Computed values

Within r²SCAN, TiSi2C3 (P63mc) (+3% uniaxial strain along [0001], other dimensions held) is found to have an energy relative to the unstrained cell of 13.15 meV/atom and a uniaxial stress, positive in tension of 12.34 GPa.
Within rVV10, rhombohedral Sb2Te3 (+2.4% shear strain between [11-20] and [0001]) is found to have an energy relative to the unstrained cell of 1.645 meV/atom and a shear stress of 0.636 GPa.
Within PBEsol, Zn2SSe (I-42d) (-1% biaxial strain in the (110) plane) is found to have an energy relative to the unstrained cell of 1.723 meV/atom and a mean in-plane stress, positive in tension of -1.338 GPa.
ScInAl2N4 (P-4m2) (-2.4% biaxial strain in the (100) plane) was studied in PET-MAD-S 1.6 (machine-learned potential), where its energy relative to the unstrained cell equals 16.14 meV/atom and its mean in-plane stress, positive in tension equals -8.635 GPa.
Within HSE06, TaNbMo8 (Cmmm) (+1% biaxial strain in the (001) plane) is found to have an energy relative to the unstrained cell of 3.976 meV/atom and a mean in-plane stress, positive in tension of 4.147 GPa.
Within LDA, CaMgS2 (P4/mmm) (+3.6% biaxial strain in the (001) plane, other dimensions held) is found to have an energy relative to the unstrained cell of 25.20 meV/atom and a mean in-plane stress, positive in tension of 5.417 GPa.
chalcopyrite MgSiP2 (+1.5% shear strain between [100] and [001]) was studied in r²SCAN, where its energy relative to the unstrained cell equals 0.827 meV/atom and its shear stress equals 0.848 GPa.
Within vdW-DF3-opt2, HgTe (F-43m) (+1% biaxial strain in the (110) plane) is found to have an energy relative to the unstrained cell of 1.201 meV/atom and a mean in-plane stress, positive in tension of 0.563 GPa.